Computed values

With r²SCAN, we obtain for the (110) face of Sc₂HfSe₄ in Cmmm a work function of 2.21 eV.

With r²SCAN, we obtain for the (111) surface of Ag5Zn4Al in P4/mmm a work function of 4.48 eV.